- Hf₃GeO₈ (P4̄3m, no. 215): r2SCAN meta-GGA piezoelectric d coefficient for hydrostatic loading 0.0 pC/N, maximum shear-mode piezoelectric charge coefficient 9.5 pC/N, largest squared coupling factor of the thickness-shear mode 4.3 %
- LiHoMgWN₄ (Pc, no. 7): r2SCAN meta-GGA piezoelectric d coefficient for hydrostatic loading 41.9 pC/N, maximum shear-mode piezoelectric charge coefficient 196.5 pC/N, largest squared coupling factor of the thickness-shear mode 65.9 %
- AlO(OH) (R3m): r2SCAN meta-GGA piezoelectric d coefficient for hydrostatic loading 17.2 pC/N, algebraically smallest principal piezoelectric strain constant under a polar-axis field 1.1 pC/N, maximum shear-mode piezoelectric charge coefficient 11.0 pC/N, largest squared coupling factor of the thickness-shear mode 23.1 %
- Mg2AlTaN4 (Pc): r2SCAN meta-GGA piezoelectric d coefficient for hydrostatic loading 3.9 pC/N, maximum shear-mode piezoelectric charge coefficient 15.9 pC/N, largest squared coupling factor of the thickness-shear mode 14.0 %, piezoelectric sensing figure of merit of a clamped film 12.9 GV/m
- LiYMgWN₄ (I4̄, no. 82): r2SCAN meta-GGA piezoelectric d coefficient for hydrostatic loading 0.0 pC/N, maximum shear-mode piezoelectric charge coefficient 111.0 pC/N, largest squared coupling factor of the thickness-shear mode 28.1 %
- ScGaAlN₃ (scandium gallium aluminum nitride) (Cc, no. 9): r2SCAN meta-GGA piezoelectric d coefficient for hydrostatic loading 3.6 pC/N, maximum shear-mode piezoelectric charge coefficient 16.2 pC/N, largest squared coupling factor of the thickness-shear mode 15.0 %
- AlN (aluminum nitride): r2SCAN meta-GGA piezoelectric d coefficient for hydrostatic loading 0.9 pC/N, algebraically smallest principal piezoelectric strain constant under a polar-axis field -2.1 pC/N, maximum shear-mode piezoelectric charge coefficient 6.0 pC/N, largest squared coupling factor of the thickness-shear mode 6.2 %, piezoelectric sensing figure of merit of a clamped film 11.6 GV/m
- Na₆BeO₄ (sodium beryllium oxide) (P6₃mc, no. 186): r2SCAN meta-GGA piezoelectric d coefficient for hydrostatic loading 0.5 pC/N, algebraically smallest principal piezoelectric strain constant under a polar-axis field -2.3 pC/N, maximum shear-mode piezoelectric charge coefficient 6.5 pC/N, largest squared coupling factor of the thickness-shear mode 3.0 %